When MgAg2GeSe4 (space group P1) is calculated with r2SCAN, the formation energy is -0.53 eV atom⁻¹. We ran PBEsol on Sr6Ga2O (space group Fm-3m) and found that its DOS near EF (about ±0.2 eV) is 1.281 states/eV per atom, its Voigt–Reuss–Hill shear modulus is 10.41 GPa, its Hill Young's modulus EH is 27.83 GPa, its elastic stiffness c11 is 32.92 GPa, its elastic stiffness c12 is 25.93 GPa and its elastic stiffness c44 is 20.76 GPa. When VGeO4 (space group Pmmm) is calculated with HSE06 (remark: doubtful), the calculated band gap Eg is 0.89 eV. We ran PBEsol on MnFe3Co2Ni4 (space group Pmm2) (remark: doubtful) and found that its mean atomic volume is 10.6 A^3/atom. We ran HSEsol on La2AsN (space group P4/mmm) (remark: doubtful: the gap is so narrow that the bands may be crossed or inverted) and found that its calculated band gap Eg is 0.09 eV. We ran HSE06 on ordered Rb2K0.5Na0.5Bi (space group P-6m2) and found that its calculated band gap Eg is 0.31 eV. We ran PBEsol on Tl3AsS3 (space group R3m) (+0.8% biaxial strain in the (0001) plane) and found that its strain perpendicular to the (0001) plane is -0.901 %. When ordered ZnS0.2Se0.6Te0.2 (space group R3m) is calculated with r2SCAN, the mean atomic volume is 19.2 A^3/atom. We ran vdW-DF-C09 on FeOI (space group P2/c) (remark: doubtful: it includes the strain energy of another functional's geometry) and found that its formation energy is -1.14 eV atom⁻¹. We ran HSE06 on Cs2In3I2Br3 (space group C2/m) and found that its ρ is 4.010 g/cm³, its ⟨dNN⟩ is 3.397 angstrom, its lattice parameter along the a axis is 18.06 angstrom, its lattice constant b is 4.919 angstrom, its c lattice constant is 12.75 angstrom and its lattice parameter β (conventional cell) is 126.2 deg. We ran PBEsol on Cd4Hf3SnO12 (space group P-1) (uniaxially strained by +1.5% along [001]) and found that its median energy of optical transitions is 7.325 eV, its E(ε) − E(0) is 1.941 meV atom⁻¹ and its uniaxial normal stress (compression negative) is 3.619 GPa. When HfTi3N2 (space group P4mm) (+2.25% uniaxial strain along [001]) is calculated with HSE06, the DOS near EF (about ±0.2 eV) is 0.334 states/eV per atom, the E(ε) − E(0) is 4.629 meV atom⁻¹ and the uniaxial normal stress (compression negative) is 5.050 GPa. When CaFeOS (space group Cmc21) is calculated with GAM, the net spin moment is 0.00 μ_B/atom. We ran PBEsol+D3(BJ) on indium(II) oxide (space group P41212) and found that its calculated band gap Eg is 2.38 eV. When MnRh2WO8 (space group Cmmm) (-3.6% (100) biaxial strain, out-of-plane dimension fixed) is calculated with r2SCAN, the ⟨dNN⟩ is 1.894 angstrom, the shortest bond length from W to its first coordination sphere is 1.897 angstrom and the longest W bond length in the first coordination shell is 1.909 angstrom. When Ca2GeAs2 (space group Cmc21) is calculated with AK13, the mh* (harmonic average over directions) is 0.377 m_e.